crystal  case  functional  remark  result
clean β-Si₃N₄(0001) surface  surface Si atom (bonded to 3 N, and to N of the adsorbate; 0.2 Å below the adsorbate-free surface's top heavy atom; Si-N 1.73 to 1.76 Å, Si-adsorbate N 1.81 Å) beside intact adsorbed SiH2(NEt2)2, 0.67 nm⁻² coverage  r²SCAN ΔSCF on r²SCAN+rVV10 geometries  its lab check passed, but had no case like this; the surface is metastable, as it has a lower form; partly dissociated, with a bond stretched by over 18%; at best metastable, as a reacted form is lower  Si 2p3/2 core-level binding energy (CLBE, from the surface's pre-adsorption vacuum level, aligned to one measured peak) 107.64 eV; XPS chemical shift of Si 2p3/2 from the substrate component 0.84 eV; initial-state contribution to the substrate-referenced silicon 2p3/2 binding-energy shift 0.87 eV; final-state component of the Si 2p3/2 CLS (referenced to the substrate line) -0.03 eV
fully dehydroxylated α-quartz SiO₂(0001) face with surface siloxane bridges  Si atom (in C3H9Si; bonded to 3 C, and to O of the surface) of the adsorbed product of the step SiMe3(NMe2) → SiMe3* + NMe2*, 0.70 nm⁻² coverage  HSE06 ΔSCF on r²SCAN+rVV10 geometries  its lab check passed, but had no case like this; the product may have lower forms  Si 2p3/2 core-level binding energy (CLBE, from the surface's pre-adsorption vacuum level, aligned to one measured peak) 106.49 eV; XPS chemical shift of Si 2p3/2 from the substrate component -2.54 eV